TiNbAs (space group No. 59) was studied in r²SCAN, where its DOS at EF equals 0.58 per eV per atom.

Within r²SCAN, Hf4Co7Si6 (space group Im-3m) is found to have a DOS at EF of 0.35 per eV per atom.

Within r²SCAN, Y7SiS5 (space group No. 63) is found to have a DOS at EF of 0.49 per eV per atom.

NiAu2Zn2 (space group No. 12) was studied in r²SCAN, where its DOS at EF equals 0.36 per eV per atom.

Mg3Ni2Rh (space group No. 164) was studied in r²SCAN, where its DOS at EF equals 0.19 per eV per atom.

Within r²SCAN, Cu2Zn8Al (space group No. 12) is found to have a DOS at EF of 0.26 per eV per atom.

Within r²SCAN+rVV10, Ca11Bi10 (space group No. 139) is found to have a DOS at EF of 0.26 per eV per atom.

Within r²SCAN, Ta6Si5 (space group Ibam) is found to have a DOS at EF of 0.44 per eV per atom.

Pt5CuZn6 (space group No. 65) was studied in r²SCAN, where its DOS at EF equals 0.23 per eV per atom.

Within r²SCAN+rVV10, La4IrSe3 (space group No. 65) is found to have a DOS at EF of 0.77 per eV per atom.

Within r²SCAN, LaHf2Fe9 (space group No. 166) is found to have a DOS at EF of 0.52 per eV per atom.

Within r²SCAN, Sc6AgAl2 (space group No. 136) is found to have a DOS at EF of 0.87 per eV per atom.

La2NiPt4As3 (space group No. 115) was studied in r²SCAN, where its DOS at EF equals 0.63 per eV per atom.

TiPd12Cu3 (space group P4/mmm) was studied in r²SCAN, where its DOS at EF equals 0.96 per eV per atom.

filled skutterudite LaFe4Sb12 was studied in r²SCAN, where its DOS at EF equals 0.23 per eV per atom.

TaRu3 (space group No. 221) was studied in r²SCAN, where its DOS at EF equals 1.02 per eV per atom.